DFT results

HISS gives the carbon-arsenic pair (C_i–As_Si) in diamond cubic Si (Fd-3m) (overall spin moment 1 μB when the defect charge is 0, 0 μB when it is -1) (remark: it has rearranged away from the named sites; this method missed its lab check) a charge-state transition level (0/−) referenced to the VBM of 1.09 eV and a charge-state transition level (0/−) under the CBM of 0.33 eV.
HSE06 on r²SCAN+rVV10 geometries predicts that the 180° polarization domain wall on (11-20) in wurtzite-structure AlN (armchair wall separating inversion domains) (remark: not checked against measurements; small changes of the gap are unreliable) has a calculated band-gap energy (of a single domain, on the supercell's k-mesh) of 5.63 eV, a calculated band-gap energy (with the walls, on the supercell's k-mesh) of 5.50 eV, a valence band maximum referenced to the monodomain VBM of 0.11 eV and a conduction band minimum relative to that of a single domain of -0.02 eV.